Formula  Case  Functional  Remark  Result
aqueous cleavage of the Si-O bond of SiH(SiH3)2-OH (a cluster model of silicon) by HF with H3O⁺  3 further explicit waters, etchant at 1 mol/L, its parts already together, associative path  ωB97M-V/SMD//B3LYP-D4  this method missed its lab check; no saddle was found, so a constrained structure stands in for it  Gibbs energy of the second transition state relative to the separated reactants (Si-O breaks, 25 °C) 27.3 kJ/mol
reaction Al(N(CH3)2)2(Me-amd)* → Al(N(CH3)2)(Me-amd)* + N(CH3)2* on Al-terminated θ-CuAl2(001)  Me-amd: N,N'-dimethylacetamidinate  harmonic transition-state theory on rev-vdW-DF2  this method missed its lab check on barriers  log10 of the forward rate constant in s⁻¹ (200 °C) 2.1; log10 of the forward rate constant in s⁻¹ (300 °C) 4.2; log10 of the forward rate constant in s⁻¹ (400 °C) 5.7; log10 of the backward rate constant in s⁻¹ (300 °C, per site at unit coverages) 4.0; log10 of the reaction probability per collision from the gas (300 °C) 0.0
H-adatom–Mo-vacancy complex in a free-standing 2H-MoTe2 monolayer  -  rev-vdW-DF2  the same atoms are lower as another defect; not checked against measurements  binding energy (positive if they attract) (between neutral defects) 1.56 eV
isolated system of one neutral phosphorus atom and one neutral tantalum atom  lowest electronic state found, head-on collision, by centre-of-mass energy  scalar-relativistic PBE0  not checked against measurements; lacks spin-orbit coupling, which matters here  distance of closest approach (at 1 eV) 1.684 Å; distance of closest approach (at 3 eV) 1.632 Å; distance of closest approach (at 10 eV) 1.505 Å; distance of closest approach (at 30 eV) 1.303 Å; distance of closest approach (at 100 eV) 1.041 Å; distance of closest approach (at 300 eV) 0.803 Å